Calculated properties

Compound & System & Functional & Remark & net number of Sc atoms deposited per unit area per cycle at 300 °C [atoms/nm²] \\
\hline
thermal ALD of ScSi on Sc/Si-terminated ScSi(010) (axes c < a < b) from ScCp2Cl, then SiH3N(CH3)2 & doses: 10 Pa for 2 s then 100 Pa for 10 s, with 5 s purges & a mean-field microkinetic model on rev-vdW-DF2 (worse than guessing on published processes) & this model missed its lab check; the model has no silicide that is richer in Si; the model has no sink for the precursor's carbon, so any that stays limits growth; no growth of ScSi, with solid SiC favoured; that may be false, as this functional puts deposition too far uphill & 0.00 \\